Task: estimate the transition-state theory on r2SCAN+rVV10 (no better than guessing on published processes) result for the initial uptake of Mo(CO)6 after the inhibitor benzotriazole (100 Pa; a full layer wherever it stays) on bare Mo(110) surface versus an amorphous Si3N4 surface with 4.3 NH2 per nm² and 4.3 NH per nm² (precursor supplied at 10 Pa) (remark: this method missed its lab check on sticking probabilities; first steps on ideal surfaces, not a film's selectivity; one patch of a glass that a learned potential made; the limits are for a further step that takes 1 s or no time; the slab has a lower form; this approach missed its lab check on selectivity; uptake on Mo(110) is rough).
Answer: log10 uptake-rate ratio, Mo(110) over Si3N4, at 350 °C (lower bound) 11.4 and upper limit of the log10 uptake-rate ratio Mo(110)/Si3N4 at 350 °C 13.7